Within r²SCAN+rVV10, tetragonal Cd2 Mg1 Te4 Zn1 (I-4, No. 82) is found to have a max. phonon frequency of 274 cm⁻¹, a highest long-wavelength LO phonon frequency ωLO of 274 cm⁻¹, a phonon band center of 123 cm⁻¹, a Debye characteristic temperature from the first moment of the phonon spectrum of 236 K, a largest phonon band gap of 65 cm⁻¹ and a zero-point energy correction of 22.8 meV atom⁻¹.
Tb2Ru2O7 (Fd-3m) was studied in r2SCAN meta-GGA (remark: may be too low, without LO-TO splitting), where its max. phonon frequency equals 706 cm⁻¹.
Within r²SCAN+rVV10, Sc(HCO2)3 (R-3c) is found to have a max. phonon frequency of 3063 cm⁻¹, a highest long-wavelength LO phonon frequency ωLO of 3062 cm⁻¹, a phonon band center of 828 cm⁻¹, a Debye characteristic temperature from the first moment of the phonon spectrum of 1588 K, a largest phonon band gap of 1313 cm⁻¹ and a zero-point energy correction of 154.0 meV atom⁻¹.
orthorhombic Ba1 S2 Zn1 (Pnma, No. 62) was studied in r²SCAN+rVV10, where its max. phonon frequency equals 388 cm⁻¹, its highest long-wavelength LO phonon frequency ωLO equals 388 cm⁻¹, its phonon band center equals 165 cm⁻¹, its Debye characteristic temperature from the first moment of the phonon spectrum equals 317 K, its largest phonon band gap equals 0 cm⁻¹ and its zero-point energy correction equals 30.7 meV atom⁻¹.
Within r²SCAN+rVV10, monoclinic As1 Cd2 P3 Sn2 (C2, No. 5) is found to have a max. phonon frequency of 353 cm⁻¹, a highest long-wavelength LO phonon frequency ωLO of 353 cm⁻¹, a phonon band center of 186 cm⁻¹, a Debye characteristic temperature from the first moment of the phonon spectrum of 358 K, a largest phonon band gap of 30 cm⁻¹ and a zero-point energy correction of 34.7 meV atom⁻¹.
Sr2ZnScO5 (Cmc21) was studied in r2SCAN meta-GGA (remark: may be too low, without LO-TO splitting), where its max. phonon frequency equals 543 cm⁻¹.
Al5As2PSe3 (Pmm2) was studied in r2SCAN meta-GGA, where its max. phonon frequency equals 457 cm⁻¹, its highest long-wavelength LO phonon frequency ωLO equals 457 cm⁻¹, its phonon band center equals 239 cm⁻¹, its Debye characteristic temperature from the first moment of the phonon spectrum equals 458 K, its largest phonon band gap equals 12 cm⁻¹ and its zero-point energy correction equals 44.4 meV atom⁻¹.
AgFeV2O7 (P-1) was studied in r²SCAN+U, where its max. phonon frequency equals 1034 cm⁻¹, its highest long-wavelength LO phonon frequency ωLO equals 1026 cm⁻¹, its phonon band center equals 367 cm⁻¹, its Debye characteristic temperature from the first moment of the phonon spectrum equals 704 K, its largest phonon band gap equals 162 cm⁻¹ and its zero-point energy correction equals 68.2 meV atom⁻¹.
tetragonal Ca1 O6 Ta2 (P4_2/mnm, No. 136) was studied in r2SCAN meta-GGA, where its max. phonon frequency equals 881 cm⁻¹, its phonon band center equals 359 cm⁻¹, its Debye characteristic temperature from the first moment of the phonon spectrum equals 689 K, its largest phonon band gap equals 81 cm⁻¹, its zero-point energy correction equals 66.8 meV atom⁻¹ and its cv at 298 K equals 0.344 J/g·K.
BaGe6N8 (Imm2) was studied in r2SCAN meta-GGA, where its max. phonon frequency equals 933 cm⁻¹, its highest long-wavelength LO phonon frequency ωLO equals 933 cm⁻¹, its phonon band center equals 422 cm⁻¹, its Debye characteristic temperature from the first moment of the phonon spectrum equals 810 K, its largest phonon band gap equals 105 cm⁻¹ and its zero-point energy correction equals 78.5 meV atom⁻¹.
trigonal As1 Ba1 Bi1 O6 (P312, No. 149) was studied in r2SCAN meta-GGA, where its max. phonon frequency equals 663 cm⁻¹, its phonon band center equals 353 cm⁻¹, its Debye characteristic temperature from the first moment of the phonon spectrum equals 677 K, its largest phonon band gap equals 45 cm⁻¹, its zero-point energy correction equals 65.6 meV atom⁻¹ and its cv at 298 K equals 0.330 J/g·K.
monoclinic Cl11 Cs1 Hg5 (C2/m, No. 12) was studied in r²SCAN+rVV10, where its max. phonon frequency equals 356 cm⁻¹, its highest long-wavelength LO phonon frequency ωLO equals 356 cm⁻¹, its phonon band center equals 127 cm⁻¹, its Debye characteristic temperature from the first moment of the phonon spectrum equals 245 K, its largest phonon band gap equals 102 cm⁻¹ and its zero-point energy correction equals 23.7 meV atom⁻¹.